DFT results

Formula	Space group	Method	Energy of formation [eV per atom]
Ti5V	P-62m	PBEsol	0.07